Calculations on the (110) surface plane of Ni-Cu-Zn-Al compound NiCuZnAl in No. 99 (8.2 Å film) with r²SCAN yield a specific surface energy of 1.52 J/m2.
With HSE03, we obtain for a (11-20)-oriented TiNb3CN3 surface in No. 160 (6.2 Å film) (remark: doubtful: it includes the strain energy of another functional's geometry) a specific surface energy of 2.66 J/m2.